Hg2SSe [P3m1], -1.5% biaxial strain in the (0001) plane; Stillinger-Weber (force field); energy relative to the unstrained structure: 3.764 meV per atom; average in-plane stress (tensile positive): -1.529 GPa
NbTaC [P3m1], +1.5% isotropic strain within the (10-10) plane; RPBE; energy relative to the unstrained structure: 8.804 meV per atom; average in-plane stress (tensile positive): 6.368 GPa
TlI-type SnS, -0.5% isotropic strain within the (100) plane; MACE-MPA-0+D3(BJ) (machine-learned potential); energy relative to the unstrained structure: 0.176 meV per atom; average in-plane stress (tensile positive): -0.257 GPa
TiN [P63/mmc], -1% uniaxial strain along [11-20]; GFN1-xTB (tight binding); energy relative to the unstrained structure: 1.002 meV per atom; uniaxial stress σ (positive in tension): -3.549 GPa
CdMgSSe [P3m1], -2.4% isotropic strain within the (10-10) plane; r2SCAN; energy relative to the unstrained structure: 6.992 meV per atom; average in-plane stress (tensile positive): -1.822 GPa
CaF2 [Fm-3m], +1.5% strain along the [110] axis, no transverse cell relaxation; PET-OMAD-S (machine-learned potential); energy relative to the unstrained structure: 1.289 meV per atom; uniaxial stress σ (positive in tension): 2.043 GPa
Sn2GeSi7 [Imm2], +3% shear, axes [001] and [100]; r2SCAN; energy relative to the unstrained structure: 4.062 meV per atom; σ_shear: 1.895 GPa
h-BN [P63/mmc], -4.5% biaxial strain in the (0001) plane, other dimensions held; PBE+rVV10L; energy relative to the unstrained structure: 138.5 meV per atom; average in-plane stress (tensile positive): -57.93 GPa